Simulation summary

We ran DD-PBE0 on HSE06 geometries on cobalt on the aluminum site (CoAl) in w-AlN (charge +1, spin 5/2, about C3v symmetry, nucleus: Al with 4 N at 1.88 to 1.92 Å, 3.1 Å from the atom with the most spin, mean of 3 alike) and found that its ²⁷Al quadrupolar coupling constant is 4.26 MHz and its N↑ − N↓ in the atom's Voronoi cell is 0.010 electrons.

When substitutional Ir (Pt site) at the 1/2⟨110⟩ dislocation of 60° character in Pt (Fm-3m, cubic) (b = 1/2⟨110⟩, line direction ⟨110⟩, slip plane (111), defect spacing of 8.3 Å along the line) is calculated with RPBE on PBEsol geometries (remark: the same calculation in r2SCAN missed its lab check in other metals; only the best place tried, as it's hardly bound or is repelled), the binding energy to the dislocation (positive = attractive) is 0.02 eV.

When MoCl5/Si(110):H, with each top-layer Si bonded to a single H (molecular adsorbate, areal density 0.80 nm⁻²) is calculated with RPBE-D3//r2SCAN+rVV10 (remark: not checked against measurements; the gap nearly closes, so it's sensitive to the cell and method), the binding energy to the surface (negative if bound) is -0.57 eV.

When a surface Zn atom (bonded to 4 O, and to F of the adsorbate; 1.1 Å below the adsorbate-free surface's top heavy atom) beside reacted ClF3 (split into ClF2 (on O and Zn) and F (on Zn)) on hydroxylated wurtzite ZnO(0001) with a bridging OH density of 5.6 × 10¹⁴ cm⁻² (surface concentration Γ = 0.92 nm⁻²) is calculated with r2SCAN ΔSCF on r2SCAN+rVV10 geometries (remark: its lab check passed, but had no case like this; the slab has an unscreened polarization field; the slab's own field lowers the top's lines by roughly 0.2 eV against the substrate's; other products may be lower), the Zn 2p3/2 CLS relative to the substrate component is 0.22 eV and the initial-state contribution to the Zn 2p3/2 core-level shift relative to the substrate peak is -0.16 eV.

We ran LAK on r2SCAN geometries on Si-doped Zn2SnO4 (P4122), 6.25% Si_Zn, 1.5×10²¹ cm⁻³ (dopants: neutral and periodic, site neighbors: 4 O, lattice: undoped r2SCAN, site symmetry: 2, SOC: off) (remark: the same calculation in HSE06 missed its lab check; another form is close in energy, and other methods may prefer it) and found that its Fermi level position with respect to the valence band edge (E_F − E_v) is 3.997 eV, its increase in the optical gap ΔE_g,opt is 1.734 eV, its optical (conductivity) effective mass of electrons is 0.600 m0 and its Drude plasma frequency is 2.66 eV.

When the reaction OH(surface) + HCl(g) → Cl(surface) + H2O(g) on hydroxylated MgO(111), with 13.1 bridging OH per nm², after replacing 13.1 OH per nm² by Cl (0.92 nm² cell) is calculated with RPBE//r2SCAN+rVV10 (remark: not checked against measurements; a rebuilt layer, which a real surface needn't reach), the ΔE_r averaged over the coverage interval starting at 9.8 nm⁻² and ending at this coverage is 0.18 eV.

When Sc solute in RuAl (Pm-3m, cubic) (element-rich limits at μ_i = μ_i(pure element) or where a vacancy formation energy reaches zero, other compounds neglected) is calculated with r2SCAN (remark: this method missed its lab check; this route is in doubt), the equilibrium activation energy for diffusion by the Ru vacancy mechanism, relative to its most stable site (Ru-rich limit) is 5.12 eV, the Ru-rich equilibrium activation enthalpy of diffusion via V_Al, with its most stable site as the zero of energy is 5.68 eV, the Al-rich equilibrium activation enthalpy of diffusion via V_Ru, with its most stable site as the zero of energy is 2.39 eV and the equilibrium activation energy for diffusion by the Al vacancy mechanism, relative to its most stable site (Al-rich limit) is 8.64 eV.

When a Zn atom (bonded to 4 O at 1.98 to 2.06 Å) in amorphous In-Ga-Zn oxide (In:Ga:Zn = 2:1:3) (defect-free, quenched sample 3) is calculated with LAK on r2SCAN geometries (remark: such values missed their lab check; a learned potential made the glass), the nuclear quadrupole coupling constant C_Q of ⁶⁷Zn is -19.4 MHz.

When an O atom (bonded to 1 In and 2 Ga; 2.98 Å from the defect) at an O vacancy (charge +2; the missing O was bonded to 2 In and 1 Ga; nearest metals Ga at 2.1 Å, In at 2.2 Å, In at 2.4 Å, Ga at 2.9 Å and Ga at 3.4 Å) in amorphous In-Ga oxide (In:Ga = 1:2) is calculated with r2SCAN (remark: not checked against measurements; a learned potential made the glass; without the cell's charged background, about 0.2 eV higher per unit of positive charge; with the core hole its sign may differ), the initial-state O 1s binding energy relative to the average for oxygen in the defect-free film is 0.29 eV and the initial-state chemical shift of the O 1s XPS binding energy from the same atom's defect-free value is 0.13 eV.

When the band of the Si-O stretch of OH bonded to In and Si (mixed with the motion of the slab's own bonds; one mode per cell) at the reacting site before the step In-O-H* + HfCl4 → In-O-HfCl3* + HCl (earlier: InMe3 binds at O-H and loses Me as CH4, then H2O replaces the grafted group's Me with OH, releasing CH4 (twice)) on Q³ α-cristobalite SiO2(101) surface (4.9 SiOH nm⁻²) (lateral cell size 1.6 nm²) is calculated with rev-vdW-DF2 (remark: not checked against measurements), the absolute IR intensity A per cell (E-field perpendicular to the surface) is 18 km/mol.

We ran HSE06 ΔSCF on r2SCAN geometries on magnesium on the aluminum site adjacent to strontium on the lanthanum site (MgAl–SrLa) in rhombohedral perovskite LaAlO3 (charge 0, atom: Mg with 6 O at 1.96 to 2.19 Å, part of the defect) (remark: such values missed their lab check, which had only other elements; the frozen core may make Mg's shifts 10 to 20% too large) and found that its ΔE_B(Mg 2p) relative to Mg_Al (q = -1) is 0.53 eV.

We ran optB88-vdW//rev-vdW-DF2 on F(ads) on Ir(111) predosed with B to 23.3 atoms per nm² (simulation cell of 1.03 nm² in the surface plane) (remark: the same calculation in rev-vdW-DF2 missed its lab check on clean surfaces; the search may have missed a lower arrangement of the layer) and found that its ΔE_ads (negative for stable adsorption) is -5.58 eV and its change in adsorbate binding energy from the clean surface (positive = weakened, negative = strengthened) is -1.97 eV.

When substitutional aluminum adjacent to substitutional oxygen (AlC–OC) in cubic diamond (C) (charge 0, spin 1/2, about Cs symmetry, nucleus: C with 4 C at 1.48 to 1.55 Å, 1.48 Å from the atom with the most spin, mean of 2 alike) is calculated with PBEsol on HSE06 geometries, the carbon-13 contact hyperfine coupling is -19.7 MHz, the ¹³C anisotropic hyperfine parameter b (A∥ = a + 2b) is 1.57 MHz and the N↑ − N↓ in the atom's Voronoi cell is 0.009 electrons.

We ran r2SCAN+rVV10 on the reaction Hf* + 4 F* + 4 CH3COOH(g) → Hf vacancy + Hf(CH3COO)4(g) + 4 HF(g) at a top Hf atom (originally bonded to 6 F; already out on the surface, 6.3 Å from its lattice site) on HfO2(-111) (monoclinic, fluorinated surface, 18.3 F/nm²) (reconstructed surface, 1.31 nm² cell) (remark: this method missed its lab check on which materials etch; the surface has many rebuilt forms, and lower ones may exist; the surface is metastable, as it has a lower form) and found that its ΔE_rxn per atom removed (overall reaction) is 2.83 eV.

When the reaction Al(CH3)3* → Al(CH3)2* + CH3* on Al/Ir-terminated IrAl(110) precovered with 7.8 CH3 per nm² (1.02 nm² cell) is calculated with optB88-vdW//rev-vdW-DF2 (remark: the same calculation in rev-vdW-DF2 missed its lab check on clean surfaces' barriers; an adsorbed state may be short-lived; the surface itself rearranges; the layer rearranges into a higher form than its reference, and a lower one may exist; getting through the layer probably has a higher barrier; no saddle was found on the path), the barrier along the proposed path, relative to the adsorbed reactant is 1.87 eV and the proposed-path peak energy vs. separately adsorbed products is 0.41 eV.

When polar orthorhombic (Pca21) Hf0.5Zr0.5O2 with Mg on 6.25% of the cation sites and W on 6.25% of the cation sites (stress-free, one quasi-random Hf14Zr14Mg2W2O64 cell, single domain, axis 1 the long one and 3 along the polarization as counted from fluorite) is calculated with LDA (remark: not checked against measurements), the d33 piezoelectric coefficient is -3.0 pm/V, the d31 piezoelectric coefficient is -2.5 pm/V, the d32 piezoelectric coefficient is -1.8 pm/V, the d15 piezoelectric coefficient is -2.6 pm/V, the d24 piezoelectric coefficient is 8.7 pm/V and the effective d33,f of a film clamped by its substrate, along c is -4.41 pm/V.